Computed values

We ran r2SCAN+U on KCr2O4 (P2/m) and found that its Drude plasma energy ħΩ_p is 1.38 eV, its Fermi velocity vF (rms) is 1.48 ×10⁵ m/s, its resistivity–mean free path product (ρλ) is 44.8 ×10⁻¹⁶ Ω m², its minimum plasma frequency is 0.21 eV, its max. plasma freq. is 1.79 eV and its ρλ along the most favorable axis is 29.4 ×10⁻¹⁶ Ω m².

We ran r2SCAN on Li4Al3Ge3O12Cl (P-43n) and found that its electric field gradient asymmetry η at the germanium nucleus is 0.00, its absolute value of the nuclear quadrupole coupling constant of germanium is 1.96 MHz, its maximum germanium nuclear quadrupole resonance (NQR) frequency is 0.327 MHz, its EFG Vzz (O) is 8.75 ×10²¹ V/m², its electric field gradient asymmetry η at the oxygen nucleus is 0.51 and its absolute value of the nuclear quadrupole coupling constant of oxygen is 5.42 MHz.